DFT results

monoclinic ordered K$_{0.5}$Na$_{1.5}$Se [#12]
functional: GGA-PBE
average distance from Na to its 9 nearest neighbors: 3.272 Å